First-principles data

Formula & Space group & Functional & Atomic volume [Å^3/atom] \\
\hline
CuNiSn4 & P4/mmm & HSE06 hybrid DFT & 21.2 \\